First-principles data

formula, case, functional, remark, number of unpaired electrons (nα − nβ) at r = 0.5 Å, number of unpaired electrons (nα − nβ) at r = 0.6 Å, number of unpaired electrons (nα − nβ) at r = 1.3 Å, number of unpaired electrons (nα − nβ) at r = 1.4 Å, number of unpaired electrons (nα − nβ) at r = 1.5 Å
two-atom system of uncharged Mn and Ru in free space, lowest unrestricted SCF solution located, scalar-relativistic Hartree-Fock, unlike r2SCAN's, 3, 5, 1, 3, 3